First-principles data

revPBE predicts that ReSTe (R3m) has a DOS within ~0.2 eV of EF of 0.750 states/eV per atom and a mean Fermi velocity ⟨vF⟩ of 3.201 10⁵ m/s.
r²SCAN predicts that CsCl-type InTe (remark: doubtful) has a DOS within ~0.2 eV of EF of 0.531 states/eV per atom and a relative energy vs. the I4/mcm polymorph of 276.3 meV per atom.